| Crystal | Case | Method | Remark | Ga 1s XPS binding energy shift (initial-state approximation) referenced to the mean of all Ga sites in the defect-free film [eV] | Initial-state contribution to the Ga 1s binding energy shift, referenced to the same atom with no defect present [eV] |
|---|---|---|---|---|---|
| amorphous In-Ga-Zn oxide (In:Ga:Zn = 5:1:3) | Ga atom (bonded to 4 O; 3.18 Å from the defect) at an O vacancy holding one H (charge +1; as H on metal; the missing O was bonded to 1 Ga and 2 Zn; nearest metals Ga at 1.9 Å, Zn at 2.0 Å, Zn at 2.3 Å, In at 3.0 Å and Ga at 3.4 Å) | r2SCAN | not checked against measurements; a learned potential made the glass; without the cell's charged background, about 0.2 eV higher per unit of positive charge; with the core hole its sign may differ | 0.62 | 0.02 |
| amorphous multicomponent oxide with In, Ga and Zn cations in a mole ratio of 2:1:1 | Ga atom (bonded to 4 O; 3.00 Å from the defect) at interstitial H (charge -1; as H on metal; nearest metals In at 1.7 Å, Zn at 2.3 Å, Ga at 3.0 Å, In at 3.4 Å and In at 3.4 Å) | r2SCAN | not checked against measurements; a learned potential made the glass; usually not the lowest form at this charge; without the cell's charged background, about 0.2 eV higher per unit of positive charge; with the core hole its sign may differ | -0.17 | -0.03 |
| InGaZnO<sub>4</sub> (amorphous, low density, 4.75 g/cm³) | Ga atom (bonded to 4 O; 3.35 Å from the defect) at an O vacancy (charge 0; the missing O was bonded to 2 In and 1 Ga; nearest metals Ga at 1.4 Å, In at 1.7 Å, In at 2.3 Å, Ga at 3.3 Å and Zn at 3.8 Å) | r2SCAN | not checked against measurements; a learned potential made the glass; with the core hole its sign may differ | -0.16 | -0.03 |
| amorphous multicomponent oxide with In, Ga and Zn cations in a mole ratio of 4:2:3 | Ga atom (bonded to 4 O; 3.34 Å from the defect) at an O vacancy holding two H (charge +2; as one H on metal and a hydroxyl; the missing O was bonded to 4 In; nearest metals In at 2.1 Å, In at 2.3 Å, In at 2.6 Å, In at 2.6 Å and In at 3.3 Å) | r2SCAN | not checked against measurements; a learned potential made the glass; without the cell's charged background, about 0.2 eV higher per unit of positive charge; with the core hole its sign may differ | 0.27 | 0.06 |
| amorphous multicomponent oxide with In, Ga and Zn cations in a mole ratio of 1:1:4 | Ga atom (bonded to 4 O; 3.29 Å from the defect) at an O vacancy holding one H (charge +1; as H on metal; the missing O was bonded to 1 Ga and 2 Zn; nearest metals Ga at 1.7 Å, Zn at 1.9 Å, Zn at 2.9 Å, Ga at 3.4 Å and Zn at 3.4 Å) | r2SCAN | not checked against measurements; a learned potential made the glass; without the cell's charged background, about 0.2 eV higher per unit of positive charge; with the core hole its sign may differ | 0.02 | 0.07 |
| amorphous multicomponent oxide with In, Ga and Zn cations in a mole ratio of 1:4:1 | Ga atom (bonded to 4 O; 3.08 Å from the defect) at an O vacancy holding one H (charge -1; as H on metal; the missing O was bonded to 1 In and 2 Ga; nearest metals Ga at 1.5 Å, In at 1.6 Å, Ga at 2.3 Å, Ga at 3.3 Å and Zn at 3.6 Å) | r2SCAN | not checked against measurements; a learned potential made the glass; metals trap two of the electrons, and in HSE06 such forms are almost never as stable as charge +1; without the cell's charged background, about 0.2 eV higher per unit of positive charge; with the core hole its sign may differ | 0.05 | 0.03 |
| amorphous In-Ga-Zn oxide (In:Ga:Zn = 2:2:1) | Ga atom (bonded to 4 O; 3.87 Å from the defect) at interstitial H (charge -1; as H on metal; nearest metals Ga at 1.6 Å, Ga at 2.4 Å, Zn at 2.5 Å, Zn at 3.0 Å and In at 3.5 Å) | r2SCAN | not checked against measurements; a learned potential made the glass; usually not the lowest form at this charge; includes a lasting rearrangement of the glass; without the cell's charged background, about 0.2 eV higher per unit of positive charge; with the core hole its sign may differ | -0.10 | -0.26 |
| amorphous multicomponent oxide with In, Ga and Zn cations in a mole ratio of 1:3:2 | Ga atom (bonded to 4 O; 2.80 Å from the defect) at interstitial H (charge -1; as a hydroxyl; nearest metals Ga at 2.3 Å, Zn at 2.5 Å, Ga at 2.8 Å, Zn at 2.8 Å and Ga at 2.9 Å) | r2SCAN | not checked against measurements; a learned potential made the glass; metals trap two of the electrons, and in HSE06 such forms are almost never as stable as charge +1; without the cell's charged background, about 0.2 eV higher per unit of positive charge; with the core hole its sign may differ | -0.18 | 0.21 |